Calculated properties

Au2AgIn (space group I-4m2)
functional: DFT-r2SCAN
shear modulus: 20.7 GPa
elastic modulus (E): 58.6 GPa
Poisson's ratio (μ): 0.41
calculated density: 14 g/cm3
bulk modulus (K): 114 GPa
elastic anisotropy index Aᵁ: 2.0

IrLaPO (space group P4/nmm, #129)
functional: DFT-r2SCAN
shear modulus: 63.9 GPa
elastic modulus (E): 164 GPa
Poisson's ratio (μ): 0.28
calculated density: 9.04 g/cm3
bulk modulus (K): 117 GPa
elastic anisotropy index Aᵁ: 0.72

RhIn3 (space group P42/mnm)
functional: DFT-r2SCAN
shear modulus: 48.9 GPa
elastic modulus (E): 124 GPa
Poisson's ratio (μ): 0.27
calculated density: 8.37 g/cm3
bulk modulus (K): 86.9 GPa
elastic anisotropy index Aᵁ: 0.24

Pt2Pd2Rh (space group C2/m, #12)
functional: DFT-r2SCAN
shear modulus: 79.6 GPa
elastic modulus (E): 213 GPa
Poisson's ratio (μ): 0.34
calculated density: 15.7 g/cm3
bulk modulus (K): 221 GPa
elastic anisotropy index Aᵁ: 1.1